Within one-shot HSE06 on r2SCAN+rVV10 orbitals and geometries, a free-standing (111) slab of polar orthorhombic (Pca21) HfO₂ with 2 cation layers (P ∥ c, 4 × (O → 2 F) per face, 45 Å² cell) (remark: not checked against measurements; it may have no barrier to the lower form; only metastable) is found to have a ΔIP vs. bare film (bulk VBM reference, mean of both surfaces) of 2.70 eV.
Within one-shot HSE06 on r2SCAN+rVV10 orbitals and geometries, an unsupported (101) nanosheet comprising 6 cationic layers of t-Hf₀.₅Zr₀.₅O₂ (P42/nmc) (hkl relative to a 3.6 Å × 3.6 Å × 5.2 Å cell, alternating Hf and Zr cation planes, each surface covered with 2 H₂O per 45 Å² cell) (remark: not checked against measurements; sensitive to the arrangement of H) is found to have a ΔIP vs. bare film (bulk VBM reference, mean of both surfaces) of -0.46 eV.
a free-standing (101) slab of polar orthorhombic (Pca21) ZrO₂ with 8 cation layers (c as the polar axis, O exchanged for F on the negative surface and F⁻ adsorbed on the positive surface, 3 of each per 1×2 cell of area 74 Å²) was studied in r2SCAN+rVV10 (remark: not checked against measurements; the bare film is only metastable), where its ΔIP vs. bare film (bulk VBM reference, mean of both surfaces) equals 0.62 eV.
Within one-shot HSE06 on r2SCAN+rVV10 orbitals and geometries, a (001)-cut slab of alpha-PbO₂-type TiO₂ (Pbcn) with 6 cationic layers and vacuum on both sides (indices based on a 4.5 × 5.5 × 4.9 Å unit cell, 2×1 supercell, coverage of 3 H₂O per 50 Å² on each side) (remark: not checked against measurements; sensitive to the arrangement of H) is found to have a ΔIP vs. bare film (bulk VBM reference, mean of both surfaces) of -0.85 eV.
a free-standing (110) film of 10 cation layers cut from zinc blende (F-43m) ZnO (indices based on a 4.5 × 4.5 × 4.5 Å unit cell, 2×2 supercell, coverage of 6 H₂O per 58 Å² on each side) was studied in one-shot HSE06 on r2SCAN+rVV10 orbitals and geometries (remark: not checked against measurements; sensitive to the arrangement of H), where its ΔIP vs. bare film (bulk VBM reference, mean of both surfaces) equals -0.99 eV.